Simulation summary

* MgCd2Te3 in P3m1, Se substituting for Te (site 3 of 6), 1 in 18: DFT-r2SCAN lattice constant a 4.601 Å, lattice constant c 22.50 Å, mean distance from the doped site to its 4 nearest neighbours 2.687 Å, change in volume per atom -1.091 %